## molybdenum at the coincidence-lattice interface between Ru(0001) and the O-terminated (0001) face of α-quartz SiO$_2$, solute at the most open of the Ru sites, 0.82 nm² of interface per solute, matching 13:4 surface unit cells, rotated 13.9°, SiO$_2$ at -0.9% and -0.9% strain
r2SCAN meta-GGA results
remark: not checked against measurements; an idealized interface, with no sites tried inside the SiO2
segregation energy ΔE$_{seg}$ from a bulk Ru substitutional site (negative if bound): -1.01 eV

## C54 Si$_2$Ti, He diffusing interstitially, path: the lowest for long-range travel
RPBE results
remark: not checked against measurements
diffusion energy barrier: 0.22 eV

## third intermediate in the aqueous cleavage of the Si-O bond of Si(OSiH3)F2-OSiH3 (a cluster model of SiO2) by H3PO4 with H3O⁺, 3 further explicit waters, etchant at 1 mol/L, its parts already together, associative path; at this point: adduct
B3LYP-D4/C-PCM results
r(Si–O_leaving): 1.900 angstrom

## wurtzite GaN, vacant N site neighboring interstitial H, charge +1, spin 1/2, about Cs symmetry, nucleus: H with 2 Ga at 1.79 Å, part of the defect, 2.5 Å from the atom with the most spin
DD-PBE0 on HSE06 geometries results
remark: this charge is never the stable one
¹H isotropic hyperfine coupling constant: 116 MHz
T(¹H) (A∥ = A$_{iso}$ + 2T): 6.36 MHz
integrated spin magnetization in the atom's Voronoi volume: 0.157 electrons

## amorphous TiO$_2$ with 4.1×10¹⁴ OH/cm², reaction [C2H5O]* + Ru(tmm)(CO)3 → [C2H5O]Ru(tmm)(CO)2* + CO (Ru(tmm)(CO)3 = tricarbonyl(trimethylenemethane)ruthenium) at a full inhibitor layer of ethanol (bound by EtOH + OH* → C2H5O* + H2O; 4.1 per nm²), 1.46 nm² supercell
rev-vdW-DF2//r2SCAN+rVV10 results
remark: not checked against measurements; one patch of a glass that a learned potential made; the separated products may be too high
ΔE$_{rxn}$ (separated reactants → separated products): 0.91 eV

## OH on N's site in free-standing monolayer h-BN
r2SCAN+rVV10 + SOC results
remark: the conduction band edge is a weakly bound state; such values missed their lab check
(2+/0) thermodynamic transition level below the conduction band edge: 5.87 eV

## gaseous SnH3(OiPr), name: trihydrido(isopropoxo)tin
binary-encounter-Bethe (BEB) theory on Hartree-Fock orbitals with an ωB97M-V threshold results
remark: not checked against measurements
peak total electron-impact ionisation cross-section: 14.3 Å²
incident electron energy at maximum ionization cross section: 74 eV

## β-Si$_3$N$_4$(0001) surface with 6.0 NH$_2$/nm² and 6.0 NH/nm², reaction N-H* + Hf(NMe2)4 → N-Hf(NMe2)3* + HNMe2 (first ligand exchange), 1.50 nm² surface cell
ωB97M-V//r2SCAN+rVV10 results
remark: not checked against measurements
adsorption energy before reaction (negative if bound): -0.96 eV
ΔE$_{rxn}$ from the separated reactants to the separated products: -0.79 eV
reaction energy ΔE, separated reactants → adsorbed products (before desorption): -0.90 eV
desorption energy of the gaseous product: 0.10 eV

## BiSbTe$_3$ (P2/m), Hf at the Bi position, ordered alloy
DD-RSH-CAM + a hydrogenic model with r2SCAN's band mass results
remark: an unsure finite-size correction; spin-orbit coupling matters here, and is left out; less sure for a partly filled d or f shell; this method missed its lab check
(1+/0) thermodynamic transition level above the valence band edge: 0.46 eV
(1+/0) thermodynamic transition level below the conduction band edge: 0.00 eV

## amorphous indium-zinc oxide (1:3 In:Zn), 11 O atoms (those within 4 Å of the defect) at interstitial H (charge -1; as H on metal; nearest metals Zn at 1.8 Å, Zn at 1.9 Å, In at 2.1 Å, Zn at 2.9 Å and Zn at 3.0 Å)
r2SCAN meta-GGA results
remark: not checked against measurements; a learned potential made the glass; usually not the lowest form at this charge; without the cell's charged background, about 0.2 eV higher per unit of positive charge
mean initial-state ΔE$_B$(O 1s) relative to the same atoms with no defect: -0.14 eV

## gas-phase dissociation SiH2(NEt2) → SiH2 + NEt2
CCSD(T)//ωB97X-D3(BJ) results
remark: not checked against measurements
energy required to break the bond at T = 0 K: 2.93 eV

## gas-phase dissociative ionization e⁻ + TaO(OMe)2 → TaO(OMe) + OCH3⁺ (rearranged) + 2 e⁻
ωB97M-V//ωB97X-D3(BJ) results
remark: not checked against measurements; spin-contaminated
reaction threshold energy from thermochemistry at 0 K: 12.13 eV

## reaction Co(Me-amd)* → Co(CH3NC(CH3)NCH2)* + H* on Co(0001), Me-amd: N,N'-dimethylacetamidinate
harmonic transition-state theory on optB88-vdW//rev-vdW-DF2 results
remark: the same calculation in rev-vdW-DF2 missed its lab check on barriers
log10 of the rate constant of the forward reaction in s⁻¹ at 200 °C: 7.6
log10 of the rate constant of the forward reaction in s⁻¹ at 300 °C: 8.6
log10 of the rate constant of the forward reaction in s⁻¹ at 400 °C: 9.3
log10 of the reverse rate constant in s⁻¹ at 300 °C, per site at unit coverages: 4.6

## F–Ru pair (neutral atoms, isolated), lowest-energy electronic solution found, vs. two non-interacting atoms
scalar-relativistic Hartree-Fock results
remark: not checked against measurements
V(r = 0.2 Å): 7516.9 eV
V(r = 0.25 Å): 4671.9 eV
V(r = 0.3 Å): 3039.8 eV
V(r = 0.35 Å): 2070.3 eV
V(r = 0.4 Å): 1469.3 eV
V(r = 0.45 Å): 1074.3 eV

## gaseous LaMe2(OH)⁺, doublet, cation of: hydroxodimethyllanthanum
ωB97X-D3(BJ) results
zero-point vibrational energy: 2.129 eV

## B4 OZn, Cu at the Zn position neighboring N at the O position, charge +2, spin 1, about Cs symmetry, nucleus: O with 4 Zn at 1.94 to 1.97 Å, 2.89 Å from the atom with the most spin, mean of 2 alike
HSE06 hybrid DFT results
¹⁷O Fermi contact term: -1.81 MHz
oxygen-17 anisotropic hyperfine constant b, defined by A∥ = a + 2b: -1.12 MHz
¹⁷O C$_Q$: 0.65 MHz
asymmetry parameter of the electric-field-gradient (EFG) tensor: 0.63
integrated spin magnetization in the atom's Voronoi volume: 0.011 electrons
spin-up minus spin-down s occupation in the atom's PAW sphere: 0.001 electrons